DFT results

gaseous SiMe(OH), name: hydroxo(methyl)silicon; CCSD(T)//ωB97X-D3(BJ) (remark: not checked against measurements); vertical ionization energy 8.64 eV; adiabatic ionization energy 8.24 eV
H at the (21-31) twin boundary in hcp Ru, solute coverage of one atom per 0.93 nm²; RPBE (remark: only its sign in r2SCAN was checked against measurements); solute-induced change in the work of separation per solute atom in the Rice-Wang model, solute staying where cleavage leaves it (negative = embrittling) -0.51 eV
SiHF3 adsorbed on Ir(211); optB88-vdW//rev-vdW-DF2 (remark: the same calculation in rev-vdW-DF2 missed its lab check); binding energy to the surface (negative if bound) -0.34 eV; formation energy w.r.t. HF(g) + SiH4(g) + H2(g) -4.41 eV
aqueous Zr-O scission with the HF/H3O⁺ pair as the etchant (ZrF3-OZr(OH)3 cluster for ZrO2), 1 M pre-complexed etchant, +3 explicit H2O, new metal-ligand bond forms first; ωB97M-V/SMD//B3LYP-D4 (remark: this method missed its lab check; includes the metal's uptake of water; the metal may hold too few waters; forms with a further bridge, which can be much lower, were left out); ΔG of the product complex vs. separated reactants (25 °C) -172.7 kJ/mol
hydroxylated α-Al2O3(0001), with 15.3 bridging OH per nm², reaction O-H* + O-HfCl3* → (O)2HfCl2* + HCl (later ligand exchange; following O-H* + HfCl4 → O-HfCl3* + HCl; the grafted Hf is bonded to one O and two OH of the surface), 1.37 nm² cell; rev-vdW-DF2//r2SCAN+rVV10 (remark: not checked against measurements); ΔE to the non-interacting products (reaction energy) 2.01 eV; reaction energy to separated products at the most favorable site found 1.70 eV; pre-desorption reaction energy (to adsorbed products) 1.40 eV; desorption energy of the gaseous product 0.61 eV
low-density a-InGaZnO4 (ρ = 4.75 g/cm³), O atom (bonded to 1 In, 1 Ga and 1 Zn; 2.70 Å from the defect) at an O vacancy holding two H (charge +2; as one H on metal and a hydroxyl; the missing O was bonded to 2 In and 1 Zn; nearest metals In at 2.0 Å, Zn at 2.5 Å, Zn at 2.8 Å, Zn at 3.7 Å and Ga at 4.0 Å); LAK on r2SCAN geometries (remark: such values missed their lab check; a learned potential made the glass; includes a lasting rearrangement of the glass); NQCC C_Q for ¹⁷O 4.40 MHz
methyl-functionalized amorphous SiO2 (model of SiOCH) with 2.8 Si-CH3/nm² and 1.4 OH/nm², HfCl4 adsorbed on a full inhibitor layer of butylphosphonic acid (bound by BuPO3H2 + OH* → PC4H10O3* + H2O; 0.7 per nm²), 1.45 nm² supercell; transition-state theory on optB88-vdW//r2SCAN+rVV10 (remark: not checked against measurements; one patch of a glass that a learned potential made; the slab may have a lower form; with estimated vibrations); Arrhenius Ea for molecular desorption at 250 °C 1.66 eV; base-10 logarithm of the rate constant for desorption of the intact molecule in s⁻¹ at 150 °C -2.4; base-10 logarithm of the rate constant for desorption of the intact molecule in s⁻¹ at 250 °C 1.4; base-10 logarithm of the rate constant for desorption of the intact molecule in s⁻¹ at 350 °C 4.0
polar o-phase (Pca21) Hf0.5Zr0.5O2 (001) film with 6 layers of metal ions and vacuum on both sides, P along c, Hf and Zr ordered on alternate planes, F⁻ adsorption on the positive side and F-for-O substitution on the negative side, 1 of each per 26 Å²; PBEsol on r2SCAN+rVV10 geometries (remark: not checked against measurements); surface formation energy (mean of both faces, relative to the crystal and free HF and H2O at 0 K) 1.03 J/m^2; relative energy (references: monoclinic P21/c bulk, free HF and free H2O, 0 K) 338.6 meV per cation; energy of the parent bulk crystal relative to the bulk monoclinic (P21/c) phase 55.8 meV per cation; difference in vacuum energy level, positively poled face minus negatively poled face -0.88 eV
cubic InP in F-43m, vacancy on the phosphorus sublattice (V_P), charge 0, spin 1/2, about D2d symmetry, nucleus: In with 3 P at 2.57 to 2.65 Å, with the most spin, mean of 4 alike; DFT-HSE06 (remark: this charge is never the stable one; a mean over unlike nuclei or directions; the isotropic part lacks core polarization); smallest-magnitude principal component of the indium-115 hyperfine interaction 898 MHz; A(¹¹⁵In) principal value (second largest in magnitude) 904 MHz; largest-magnitude principal component of the indium-115 hyperfine interaction 1010 MHz
bare AlN(10-10) surface, O atom (in C5H7O2; bonded to C, and to Al of the surface; O-C 1.41 Å, O-surface Al 1.76 Å) of reacted acetylacetone (enol) (split into C5H7O2 (on Al and N) and H (on N)), surface coverage 1.08 nm⁻²; r2SCAN ΔSCF on r2SCAN+rVV10 geometries (remark: its lab check passed, but had no case like this; other products may be lower); oxygen 1s ionisation energy referred to the adsorbate-free surface's vacuum level after calibration against a single measured line 535.36 eV
*CH3CH(CH)CH3 → *CH3CH(C)CH3 + *H on the Al/Co-terminated CoAl(110) facet; optB88-vdW//rev-vdW-DF2 (remark: the same calculation in rev-vdW-DF2 missed its lab check); forward activation barrier from the adsorbed reactant 0.01 eV
a single Cu adatom on monolayer WSe2; transition-state theory on rev-vdW-DF2 with r2SCAN+rVV10's prefactor (remark: the same calculation in r2SCAN+rVV10 missed its lab check on barriers); jump rate per path along the easiest diffusion direction at 25 °C 2.4e+10 s⁻¹; jump rate per path along the easiest diffusion direction at 100 °C 7e+10 s⁻¹; jump rate per path along the easiest diffusion direction at 250 °C 2.4e+11 s⁻¹
adsorbed CHC on Si-terminated NiSi2(111); RPBE//rev-vdW-DF2 (remark: the same calculation in rev-vdW-DF2 missed its lab check); reaction energy of formation from gaseous CH4 and gaseous H2 4.26 eV
hexagonal VSi2, single-crystalline, (0001) top surface, in-plane current with I ⟂ [11-20], specularity parameter p = 0 at all surfaces; r2SCAN + a Boltzmann size-effect model (remark: not checked against measurements; its bulk resistivity comes from a calculation that missed its lab check); resistivity of a 5 nm wide square wire at 295 K 103 μΩ cm; resistivity of a 10 nm wide square wire at 295 K 85.9 μΩ cm; resistivity of a 20 nm wide square wire at 295 K 77.5 μΩ cm
Hf(MeCp)(NH) adsorbed on Hf/N-terminated HfN(100); optB88-vdW//rev-vdW-DF2 (remark: the same calculation in rev-vdW-DF2 missed its lab check); reaction energy to form it from solid hafnium and gaseous CH4, NH3 and H2 3.15 eV
the reaction SiHCl2* → SiCl2* + H* on Si-terminated hexagonal MoSi2(10-11); harmonic transition-state theory on rev-vdW-DF2 (remark: this method missed its lab check on barriers; the saddle is mainly another motion than the bond's breaking); base-10 logarithm of the forward reaction rate constant in s⁻¹ at 200 °C 12.2; base-10 logarithm of the forward reaction rate constant in s⁻¹ at 300 °C 12.2; base-10 logarithm of the forward reaction rate constant in s⁻¹ at 400 °C 12.2; log10 of the backward rate constant in site⁻¹ s⁻¹ at 300 °C and unit coverages 5.9
Al-substituted PtSi(011) (Si-terminated, one Si → Al, site depth 1.9 Å), shortest axis b, longest axis c; BEEF-vdW on rescaled rev-vdW-DF2 geometries (remark: the same calculation in rev-vdW-DF2 missed its lab check on pure metals); E_sub (Al replacing Si, solid Al and Si as references) -0.56 eV; segregation energy relative to the equivalent site 5.1 Å below the surface (negative if this site is favored) 0.26 eV
Si in Fd-3m, knocked-on silicon atom, primary knock-on atom with 4 bonds to Si, directed along [-0.49 -1 -0.87], 56° from head-on with a bonded neighbor, aimed 1.4 Å wide of the Si atom 3.6 Å ahead, 144-atom system at 0 K; r2SCAN molecular dynamics (remark: not checked against measurements; may be too low, as the damage wasn't relaxed); threshold displacement energy for any permanent damage 18.0 eV; minimum recoil energy to create a vacancy–interstitial pair of either the recoiling atom or another atom 18.0 eV
rutile TiO2 with 2 In for Ti and 1 O vacancy in 8 formula units, lowest arrangement found, stress-free, space group Imm2, the ideal rutile cell's axes a ≤ b, single domain at 0 K and fixed strain; DFT-PBEsol (remark: the same calculation in r2SCAN+rVV10 missed its lab check; undoped rutile TiO2 comes out much too soft); b-axis relative permittivity between −1 and +1 MV/cm 36.5; electric-field-induced polarisation at 1 MV/cm along the stiffer of +b and −b 3.12 μC/cm2; b-axis energy storage density (ESD) at 1 MV/cm in the stiffer sense 1.55 J/cm³; induced polarization ΔP at E = 1 MV/cm in the more polarizable sense of b 3.16 μC/cm2; stored energy density U under an electric field of 1 MV/cm in the more polarizable sense along b 1.58 J/cm³
HfO2 in Pca21, interstitial H next to interstitial H, charge +1, spin 1/2, about C1 symmetry, nucleus: Hf with 7 O at 2.05 to 2.22 Å, 4.63 Å from the atom with the most spin; PBEsol on HSE06 geometries (remark: hardly checked against measurements for such a metal; this charge is never the stable one; the electron may be partly the host's own; the orbital term is left out, and may be large; the isotropic part lacks core polarization); isotropic component of the ¹⁷⁷Hf hyperfine tensor 38.1 MHz; axial part (A∥ − A_iso)/2 of the ¹⁷⁷Hf hyperfine tensor 1.02 MHz
bare TiN(100) surface, surface Ti atom (bonded to 5 N, and to Si of the adsorbate; level with the adsorbate-free surface's top heavy atom) beside intact adsorbed SiH2I2, surface coverage 0.86 nm⁻²; PBEsol ΔSCF on r2SCAN+rVV10 geometries (remark: its lab check passed, but had no case like this; partly dissociated, with a bond stretched by over 18%); Ti 2p3/2 BE shift from the substrate signal 0.04 eV
Ni(CH2CHCH2)Cp adsorbed on Ni/Si-terminated NiSi(111); r2SCAN+rVV10//rev-vdW-DF2 (remark: the same calculation in rev-vdW-DF2 missed its lab check on binding energies); harmonic free energy of adsorption at 10 Pa and 200 °C -0.70 eV; harmonic free energy of adsorption at 10 Pa and 300 °C -0.41 eV; harmonic free energy of adsorption at 10 Pa and 400 °C -0.12 eV
otherwise clean Ge(001)-2×1, reaction H* + Cl* → HCl(g) (recombinative desorption) at the two atoms of one dimer (Ge-H and Sn-Cl), 2.56 nm² cell; transition-state theory on HSE06-D3(BJ)//r2SCAN+rVV10 (remark: r2SCAN+rVV10 missed its lab check on barriers; the products lie above the transition state; the reference surface relaxed to a lower form); log10(k/s⁻¹) at 300 °C -0.6; log10(k/s⁻¹) at 400 °C 1.5; log10(k/s⁻¹) at 500 °C 3.0
fcc Cu Σ13 (510)[001] symmetric tilt GB with Ag at the boundary, replacing Cu, 3.07 solute atoms per nm²; PBEsol + Landauer transport (remark: the same calculation in r2SCAN missed its lab check on pure metals' clean boundaries; may not be converged); RA_doped − RA_clean 0.023 fΩ m²; specific resistance 0.135 fΩ m²; R̄ 13.3 %; conductance per area from the Landauer formula 0.9826 ×10¹⁵ S/m²
antipolar orthorhombic (Pbca) HfO2 with Si on 6.25% of the cation sites, clamped to the polar phase's (001) plane at +2% biaxial strain, in its own lowest orientation, one quasi-random Hf30Si2O64 cell; r2SCAN+rVV10; effective number of nearest neighbors of Si 3.9; mean bond length around Si 1.680 angstrom; effective number of nearest neighbors of Hf 6.7; mean bond length around Hf 2.143 angstrom; effective number of nearest neighbors of O 3.1; mean bond length around O 2.083 angstrom
Ru in place of one Al atom 2.2 Å below the Al/Ir-terminated IrAl(110) surface; RPBE on rescaled rev-vdW-DF2 geometries (remark: the same calculation in rev-vdW-DF2 missed its lab check on pure metals); E_sub (Ru replacing Al, solid Ru and Al as references) 3.57 eV; segregation energy relative to the equivalent site 4.4 Å below the surface (negative if this site is favored) -0.39 eV
wurtzite GaN in P63mc, interstitial Cl, in the growth that favours it most, with chemical potentials relative to the elements of -1.69 eV for Cl; r2SCAN with HSE06 band edges (remark: a lower state may be missing; not checked against measurements); ΔEf(q = +1) with the Fermi energy at the VBM 6.00 eV; ΔEf(q = -1) with the Fermi energy at the VBM 11.27 eV; defect formation energy at mid-gap 7.61 eV
polar dissociation of an isolated CO(OH)2 molecule to HOCO2⁻ and H⁺ by electron impact, parent molecule: carbonic acid; B2GP-PLYP-D3(BJ)//ωB97X-D3(BJ) (remark: not checked against measurements); 0 K thermochemical limit for the reaction 14.52 eV
solid Rh2(C14H18)(CO)4 (C14H18 has SMILES CC1=C(C)C2=C(C)C(C)=C(C)C2=C1C), molecular crystal, space group P21/c, 4 formula units per primitive cell; r2SCAN+rVV10//rev-vdW-DF2 (remark: the same calculation in rev-vdW-DF2 missed its lab check on differences between like compounds); sublimation energy excluding zero-point and thermal contributions 133.4 kJ/mol; estimated sublimation enthalpy ΔH_sub at 298 K (static ΔE_sub − 2RT) 128.5 kJ/mol
wurtzite AlN doped with 20.8% Sc on the cation sites, σ = 0, single SQS configuration, Al38Sc10N48; DFT (LDA) (remark: the same calculation in r2SCAN+rVV10 missed its lab check); k_t² 16.0 %
[MoOCl2(H2O)3] in aqueous solution, singlet state, distorted octahedral geometry; ωB97M-V/SMD//B3LYP-D4 with no outer waters; intrinsic atomic orbital (IAO) charge of the Mo atom 1.27 e; ⟨q_IAO⟩ of the Cl ligands -0.62 e; net charge on the oxo O atom from IAO population analysis -0.55 e; mean IAO charge of the aqua ligands 0.17 e; most positive H atomic charge (IAO) 0.440 e
Mo (110), bare, reaction MoCl5 → MoCl4* + Cl* at a full inhibitor layer of benzaldehyde (bound by benzaldehyde → C7H5O* + ½ H2; 2.0 per nm²), in-plane cell area 1.54 nm², pressure of the gas 10 Pa; transition-state theory on rev-vdW-DF2//r2SCAN+rVV10 (remark: not checked against measurements; an upper limit; other bonds change too; the inhibitors move aside, over an unknown barrier; with estimated vibrations); base-10 logarithm of the per-site net rate in s⁻¹ at 250 °C, assuming no competing reactions 4.1; base-10 logarithm of the per-site net rate in s⁻¹ at 400 °C, assuming no competing reactions 4.1; base-10 logarithm of the per-site net rate in s⁻¹ at 550 °C, assuming no competing reactions 4.0